NbRuCo, (112̄0) surface slab, approximately 8 Å thick, with Cu on the outermost Co sites by HSE → vacuum work function 4.98 eV
GaAg₃ (Pm3̄m, cubic) by PET-MAD-S 1.6 (machine-learned potential) → V/N 17.0 Å³ per atom
Ti₆C₅F (C2/m, monoclinic), neutral V_C (site 2 of 3), 36 atoms/cell by r²SCAN → DOS near EF (about ±0.4 eV) 0.340 states/eV per atom
Sr3Ag9In2 (C2/m), La substituting for Sr (18-fold site), 1 in 6 by HSE → DOS near EF (about ±0.4 eV) 0.390 states/eV per atom